With B3LYP-D4/C-PCM, we obtain for Ge–H bond cleavage in GeH3-H by H2O in aqueous solution (in neat water with 3 additional explicit waters, direct route without adduct formation) (remark: this method missed its lab check; ωB97M-V's barriers for Ge and SiGe are far above those from measured etch rates) a Gibbs energy rise at 25 °C (between the two points that set ωB97M-V's barrier) of 188.7 kJ/mol. With transition-state theory on ωB97M-V//r2SCAN+rVV10, we obtain for the reaction Hf(NMe2)4 → HfC8H24N4(H)* (in which the surface's O-H bond parts, with what it took from the surface in brackets; Hf(NMe2)4 = tetrakis(dimethylamido)hafnium) at a full inhibitor layer of (diethylamino)trimethylsilane (bound by SiMe3(NEt2) + H* → SiC3H9* + C4H11N; 2.5 per nm²) on amorphous HfO2 with 6.7 OH per nm² (1.19 nm² cell, gas at 10 Pa) (remark: not checked against measurements; a product has no bond to the surface, and might desorb; one patch of a glass that a learned potential made; the product can fall back, so it assumes a further step that takes 1 s; with estimated vibrations) a log10 of the net rate per site in s⁻¹, ignoring competing reactions (150 °C) of -12.5, a log10 of the net rate per site in s⁻¹, ignoring competing reactions (250 °C) of -14.1 and a log10 of the net rate per site in s⁻¹, ignoring competing reactions (350 °C) of -15.2. Calculations on polar o-HfO2 with 6.25% of the cations replaced by Ti ((001) film, in-plane biaxial strain -1%, a single quasi-random Hf30Ti2O64 configuration) with DFT (r2SCAN) (remark: not checked against measurements) yield a lattice constant a of 5.190 Å, a lattice constant b of 4.961 Å and a lattice constant c of 5.075 Å. With r2SCAN+rVV10, we obtain for the etch step (*Si)3Si(OH) + HBr(g) → (*Si)3SiBr + H2O(g) (HBr replacing OH) on Si(111), with one OH on each top Si atom (1.15 nm² cell) (remark: the saddle covers only a later part of the step) a zero-point correction to the activation barrier (from the start of the path) of 0.05 eV and a zero-point correction to the transition-state energy (relative to the separated reactants) of 0.16 eV. Calculations on O at an interstitial site in low-density amorphous InGaZnO4, ρ = 4.75 g cm⁻³ (at a site where it rests at charge 0 as a peroxide ion, with O bonded to Ga at 1.84 Å, and O bonded to Zn at 1.90 Å, In at 2.18 Å) with DD-PBE0 (remark: a learned potential made the glass; not checked against measurements, and a related check on crystals missed; one site in one model) yield a transition level below conduction band (0/-2) of 1.52 eV and a transition level above valence band (0/-2) of 2.60 eV. Calculations on Al substituting for Mo at the coincidence interface of tetragonal MoSi2(110) with Ti-terminated TiN(111) (one solute atom per 0.71 nm², matched at 4:9 surface cells, rotated by 0.1°, TiN strained by 0.9% and 0.6%) with DFT (r2SCAN) (remark: not checked against measurements; an idealized interface, with no sites tried inside the TiN) yield a segregation energy from a substitutional site in bulk MoSi2 (negative if bound) (most stable site) of -2.45 eV. Calculations on an isolated pair of neutral Y and Xe atoms (lowest electronic state found, relative to the separate atoms) with scalar-relativistic Hartree-Fock (remark: not checked against measurements) yield an interaction energy (0.35 Å apart) of 8261.6 eV, an interaction energy (0.4 Å apart) of 5668.8 eV, an interaction energy (0.45 Å apart) of 4063.3 eV, an interaction energy (0.5 Å apart) of 3025.2 eV, an interaction energy (0.6 Å apart) of 1765.6 eV and an interaction energy (0.7 Å apart) of 1047.0 eV. Calculations on interstitial C at the Σ11 (113)[1-10] symmetric tilt grain boundary in fluorite NiSi2 (one solute atom per 0.72 nm²) with RPBE (remark: not checked against measurements) yield a segregation energy from an interstitial site in bulk NiSi2 (negative if bound) (most stable site) of -1.88 eV.